Calculated properties

a-HfO2 (6.7 OH/nm²), reaction Hf(NMe2)4 → HfC8H24N4(H)* (in which the surface's O-H bond parts, with what it took from the surface in brackets; Hf(NMe2)4 = tetrakis(dimethylamido)hafnium) at a full inhibitor layer of dichlorodimethylsilane (bound by SiMe2Cl2 + H* → SiC2H6Cl* + HCl; 3.3 per nm²), 1.19 nm² slab cell, gas phase at 10 Pa by transition-state theory on HSE06-D3(BJ)//r2SCAN+rVV10 (remark: not checked against measurements; one patch of a glass that a learned potential made; with estimated vibrations) → log10(k/s⁻¹) from the adsorbed state at 250 °C 2.3